* hafnium zirconate (Pc, monoclinic), Mg at the Hf position neighboring Sc at the Hf position, ordered phase of the alloy, minimum-energy defect configuration at each q: DFT-HSE06 (remark: not checked against measurements) change in charged-state formation energy at EF = VBM, q = -1, hydrostatic ΔV/V = -1.5% 59 meV, change in charged-state formation energy at EF = VBM, q = -1, hydrostatic ΔV/V = +1.5% -69 meV, formation enthalpy change of the defect in charge state -1 with -2% equibiaxial strain in the (001) plane, Fermi energy at the valence-band edge -111 meV, formation enthalpy change of the defect in charge state -1 with +2% equibiaxial strain in the (001) plane, Fermi energy at the valence-band edge 8 meV, change in defect formation energy at -1% strain under uniaxial stress along [100], charge state -1, Fermi level at the VBM -78 meV, change in defect formation energy at +1% strain under uniaxial stress along [100], charge state -1, Fermi level at the VBM 65 meV
* α-Al2O3 (R-3c), Ca on Al's site next to Hf on Al's site, in its lowest form at each charge: DFT-HSE06 (remark: the supercell may bias an open shell's anisotropy; not checked against measurements) change in charged-state formation energy at EF = VBM, q = +1, hydrostatic ΔV/V = -1.5% 557 meV, change in charged-state formation energy at EF = VBM, q = +1, hydrostatic ΔV/V = +1.5% -544 meV, formation enthalpy change of the defect in charge state +1 with -2% equibiaxial strain in the (001) plane, Fermi energy at the valence-band edge 1378 meV, formation enthalpy change of the defect in charge state +1 with +2% equibiaxial strain in the (001) plane, Fermi energy at the valence-band edge -1102 meV, formation enthalpy change of the defect in charge state +1 with uniaxial loading along [100] to -1% strain, preferred orientation, Fermi energy at the valence-band edge 217 meV, formation enthalpy change of the defect in charge state +1 with uniaxial loading along [100] to +1% strain, preferred orientation, Fermi energy at the valence-band edge -228 meV
* monoclinic ZrO2 (P21/c), F on O's site next to Y on Zr's site, in its lowest form at each charge: DFT-HSE06 (remark: the supercell may bias an open shell's anisotropy; not checked against measurements) change in charged-state formation energy at EF = VBM, q = +1, hydrostatic ΔV/V = -1.5% 103 meV, change in charged-state formation energy at EF = VBM, q = +1, hydrostatic ΔV/V = +1.5% -135 meV, formation enthalpy change of the defect in charge state +1 with -2% equibiaxial strain in the (001) plane, Fermi energy at the valence-band edge 144 meV, formation enthalpy change of the defect in charge state +1 with +2% equibiaxial strain in the (001) plane, Fermi energy at the valence-band edge -215 meV, change in defect formation energy at -1% strain under uniaxial stress along [100], charge state +1, Fermi level at the VBM 19 meV, change in defect formation energy at +1% strain under uniaxial stress along [100], charge state +1, Fermi level at the VBM -30 meV
* zinc(II) selenide, Ti at the Zn position, charge-state-specific ground-state geometry: DFT-HSE06 (remark: not checked against measurements) change in charged-state formation energy at EF = VBM, q = +1, hydrostatic ΔV/V = -1.5% 55 meV, change in charged-state formation energy at EF = VBM, q = +1, hydrostatic ΔV/V = +1.5% -53 meV, formation energy relative to the unstrained crystal at -2% biaxial strain in the (001) plane, most stable orientation, defect charge +1, Fermi energy at the valence band edge 90 meV, formation energy relative to the unstrained crystal at +2% biaxial strain in the (001) plane, most stable orientation, defect charge +1, Fermi energy at the valence band edge 17 meV, formation enthalpy change of the defect in charge state +1 with uniaxial loading along [110] to -1% strain, preferred orientation, Fermi energy at the valence-band edge 53 meV, formation enthalpy change of the defect in charge state +1 with uniaxial loading along [110] to +1% strain, preferred orientation, Fermi energy at the valence-band edge 6 meV
* cubic scandium(III) oxide, Al at the Sc position neighboring F at the O position, charge-state-specific ground-state geometry: DFT-HSE06 (remark: not checked against measurements) change in charged-state formation energy at EF = VBM, q = -1, hydrostatic ΔV/V = -1.5% -48 meV, change in charged-state formation energy at EF = VBM, q = -1, hydrostatic ΔV/V = +1.5% 38 meV, formation energy relative to the unstrained crystal at -2% biaxial strain in the (001) plane, most stable orientation, defect charge -1, Fermi energy at the valence band edge -165 meV, formation energy relative to the unstrained crystal at +2% biaxial strain in the (001) plane, most stable orientation, defect charge -1, Fermi energy at the valence band edge -72 meV, formation enthalpy change of the defect in charge state -1 with uniaxial loading along [110] to -1% strain, preferred orientation, Fermi energy at the valence-band edge -63 meV, formation enthalpy change of the defect in charge state -1 with uniaxial loading along [110] to +1% strain, preferred orientation, Fermi energy at the valence-band edge -33 meV
* zinc(II) oxide, Ag at the Zn position neighboring Al at the Zn position, charge-state-specific ground-state geometry: DFT-HSE06 (remark: not checked against measurements) change in charged-state formation energy at EF = VBM, q = +1, hydrostatic ΔV/V = -1.5% 54 meV, change in charged-state formation energy at EF = VBM, q = +1, hydrostatic ΔV/V = +1.5% -54 meV, formation enthalpy change of the defect in charge state +1 with +2% equibiaxial strain in the (001) plane, Fermi energy at the valence-band edge -228 meV, formation enthalpy change of the defect in charge state +1 with uniaxial loading along [100] to -1% strain, preferred orientation, Fermi energy at the valence-band edge 30 meV, formation enthalpy change of the defect in charge state +1 with uniaxial loading along [100] to +1% strain, preferred orientation, Fermi energy at the valence-band edge -37 meV
* HfO2 (Pca21), F on O's site next to Mg on Hf's site, in its lowest form at each charge: DFT-HSE06 (remark: not checked against measurements) change in charged-state formation energy at EF = VBM, q = -3, hydrostatic ΔV/V = -1.5% 134 meV, change in charged-state formation energy at EF = VBM, q = -3, hydrostatic ΔV/V = +1.5% -140 meV, formation enthalpy change of the defect in charge state -3 with -2% equibiaxial strain in the (001) plane, Fermi energy at the valence-band edge -157 meV, formation enthalpy change of the defect in charge state -3 with +2% equibiaxial strain in the (001) plane, Fermi energy at the valence-band edge -95 meV, change in defect formation energy at -1% strain under uniaxial stress along [100], charge state -3, Fermi level at the VBM -49 meV, change in defect formation energy at +1% strain under uniaxial stress along [100], charge state -3, Fermi level at the VBM 28 meV
* rhombohedral lanthanum aluminum oxide (R-3c, rhombohedral), Sr at the La position neighboring H in an interstitial position, charge-state-specific ground-state geometry: DFT-HSE06 (remark: rough, as the host's stress is far from linear; depends on the cell's size; not checked against measurements) formation energy change ΔE_form of the defect in charge state 0 for a -1.5% hydrostatic change in cell volume 58 meV, formation energy change ΔE_form of the defect in charge state 0 for a +1.5% hydrostatic change in cell volume -60 meV
* wurtzite AlN (P63mc), C on N's site next to S on N's site, in its lowest form at each charge: DFT-HSE06 (remark: the pair may not be bound; not checked against measurements) change in charged-state formation energy at EF = VBM, q = +2, hydrostatic ΔV/V = -1.5% 272 meV, change in charged-state formation energy at EF = VBM, q = +2, hydrostatic ΔV/V = +1.5% -278 meV, formation enthalpy change of the defect in charge state +2 with -2% equibiaxial strain in the (001) plane, Fermi energy at the valence-band edge 449 meV, formation enthalpy change of the defect in charge state +2 with +2% equibiaxial strain in the (001) plane, Fermi energy at the valence-band edge -448 meV, formation enthalpy change of the defect in charge state +2 with uniaxial loading along [100] to -1% strain, preferred orientation, Fermi energy at the valence-band edge 58 meV, formation enthalpy change of the defect in charge state +2 with uniaxial loading along [100] to +1% strain, preferred orientation, Fermi energy at the valence-band edge -95 meV
* gallium(III) nitride, Os at the Ga position, charge-state-specific ground-state geometry: DFT-HSE06 (remark: not checked against measurements) formation energy change ΔE_form of the defect in charge state 0 for a -1.5% hydrostatic change in cell volume 72 meV, formation energy change ΔE_form of the defect in charge state 0 for a +1.5% hydrostatic change in cell volume -70 meV, formation energy at -2% (001) biaxial strain relative to the unstrained crystal, q = 0 220 meV, formation energy at +2% (001) biaxial strain relative to the unstrained crystal, q = 0 -254 meV, change in defect formation energy at -1% strain under uniaxial stress along [100] for charge state 0, most favorable orientation 3 meV, change in defect formation energy at +1% strain under uniaxial stress along [100] for charge state 0, most favorable orientation -67 meV
* c-indium sesquioxide, N at the O position neighboring Ti at the In position, charge-state-specific ground-state geometry: DFT-HSE06 (remark: the supercell may bias an open shell's anisotropy; not checked against measurements) change in charged-state formation energy at EF = VBM, q = +3, hydrostatic ΔV/V = -1.5% 56 meV, change in charged-state formation energy at EF = VBM, q = +3, hydrostatic ΔV/V = +1.5% -62 meV, formation energy relative to the unstrained crystal at -2% biaxial strain in the (001) plane, most stable orientation, defect charge +3, Fermi energy at the valence band edge 24 meV, formation energy relative to the unstrained crystal at +2% biaxial strain in the (001) plane, most stable orientation, defect charge +3, Fermi energy at the valence band edge -97 meV, formation enthalpy change of the defect in charge state +3 with uniaxial loading along [110] to -1% strain, preferred orientation, Fermi energy at the valence-band edge -8 meV, formation enthalpy change of the defect in charge state +3 with uniaxial loading along [110] to +1% strain, preferred orientation, Fermi energy at the valence-band edge -28 meV
* beta-trisilicon tetranitride, Mg at the Si position neighboring H in an interstitial position, charge-state-specific ground-state geometry: DFT-HSE06 (remark: the pair may not be bound; not checked against measurements) change in charged-state formation energy at EF = VBM, q = -3, hydrostatic ΔV/V = -1.5% 348 meV, change in charged-state formation energy at EF = VBM, q = -3, hydrostatic ΔV/V = +1.5% -351 meV, formation enthalpy change of the defect in charge state -3 with -2% equibiaxial strain in the (001) plane, Fermi energy at the valence-band edge 672 meV, formation enthalpy change of the defect in charge state -3 with +2% equibiaxial strain in the (001) plane, Fermi energy at the valence-band edge -793 meV, formation enthalpy change of the defect in charge state -3 with uniaxial loading along [100] to -1% strain, preferred orientation, Fermi energy at the valence-band edge 31 meV, formation enthalpy change of the defect in charge state -3 with uniaxial loading along [100] to +1% strain, preferred orientation, Fermi energy at the valence-band edge -166 meV